Formula, Symmetry, Theory, Result, experimental value
trigonal AlZr4N5, P3m1, r2SCAN, theoretical density 6.43 g/cm^3; atomisation energy per atom 6.76 eV/atom; density of states at the Fermi energy 0.27 per eV per atom, -
SrCaPd2H4, P4mm, r2SCAN, theoretical density 5.42 g/cm^3; signed distance to the hull of all other phases (positive above) 25 meV/atom; atomisation energy per atom 3.28 eV/atom; density of states at the Fermi energy 0.21 per eV per atom, -
triclinic Pr4Sc5Rh7O24, P1, r2SCAN, theoretical density 6.86 g/cm^3; signed distance to the hull of all other phases (positive above) 61 meV/atom, -
LaNbO4, I41/amd, r2SCAN, theoretical density 4.96 g/cm^3; atomisation energy per atom 6.95 eV/atom, "LaNbO4 (monoclinic, C2/c): density = 5.906 g/cm³ (powder, X-ray density, XRD unit cell)"
orthorhombic NaSnAsTe, Pca21, r2SCAN, theoretical density 4.39 g/cm^3; atomisation energy per atom 2.85 eV/atom, -
LiAlWO5, Cc, r2SCAN, theoretical density 5.31 g/cm^3; atomisation energy per atom 6.03 eV/atom, -
rhombohedral Cs2PbSnF6, R3, r2SCAN+rVV10, theoretical density 5.47 g/cm^3; signed distance to the hull of all other phases (positive above) 51 meV/atom; atomisation energy per atom 4.06 eV/atom, -
BiOF, Pbcm, r2SCAN, theoretical density 9.16 g/cm^3; signed distance to the hull of all other phases (positive above) -25 meV/atom; atomisation energy per atom 3.95 eV/atom, "BiOF (E0_1 type, P4/nmm): density = 9.1 g/cm³"